CuPt2Al in P3m1, at 10 GPa | PBEsol | density of electronic states g(E) within roughly 0.2 eV on either side of the Fermi level: 0.454 states/eV per atom | Fermi-surface average of vF: 5.731 10⁵ m/s
TaReSe4 in P-6m2, at 1.5 GPa | rSCAN | density of electronic states g(E) within roughly 0.2 eV on either side of the Fermi level: 0.728 states/eV per atom
Ni₃Ag in Cmmm | PBE | density of electronic states g(E) within roughly 0.2 eV on either side of the Fermi level: 1.442 states/eV per atom | Fermi-surface average of vF: 2.228 10⁵ m/s | spin polarization near the Fermi level: -73.88 % | largest on-site spin moment: 0.588 Bohr magnetons
AuGaSSe, two-dimensional crystal | PBE | density of electronic states g(E) within roughly 0.2 eV on either side of the Fermi level: 0.635 states/eV per atom
FeB-type manganese monoboride | PBEsol | density of electronic states g(E) within roughly 0.2 eV on either side of the Fermi level: 0.588 states/eV per atom | spin polarization near the Fermi level: 28.78 % | largest on-site spin moment: 1.823 Bohr magnetons
C15 TaV₂, under uniaxial strain of +2% in the [001] direction, other dimensions fixed | r2SCAN | density of electronic states g(E) within roughly 0.2 eV on either side of the Fermi level: 1.593 states/eV per atom | strain energy Es: 4.736 meV per atom | stress along the uniaxial loading direction (positive for tension): 5.088 GPa
TaWMo₂P₄ in Amm2, +2% biaxial strain parallel to (001) | PBEsol | density of electronic states g(E) within roughly 0.2 eV on either side of the Fermi level: 0.453 states/eV per atom | strain energy Es: 16.26 meV per atom | half-trace of the in-plane stress tensor (compression negative): 8.850 GPa
Ga2TeSe in Cm, +4.5% shear strain between [100] and [010] | LDA | density of electronic states g(E) within roughly 0.2 eV on either side of the Fermi level: 0.019 states/eV per atom | strain energy Es: 3.982 meV per atom | shearing stress: 1.073 GPa
W2CSi in R-3m | LDA | density of electronic states g(E) within roughly 0.2 eV on either side of the Fermi level: 0.610 states/eV per atom | Fermi-surface average of vF: 5.233 10⁵ m/s
Hf₂TiP₂O in I4/mmm | rev-vdW-DF2+U | density of electronic states g(E) within roughly 0.2 eV on either side of the Fermi level: 0.642 states/eV per atom
TaNb₃N₄ in P-6m2, +0.5% biaxial strain parallel to (10-10) | LDA | density of electronic states g(E) within roughly 0.2 eV on either side of the Fermi level: 0.194 states/eV per atom | strain energy Es: 1.145 meV per atom | half-trace of the in-plane stress tensor (compression negative): 3.571 GPa
BiSbTe₃ in Immm | PBE | density of electronic states g(E) within roughly 0.2 eV on either side of the Fermi level: 0.668 states/eV per atom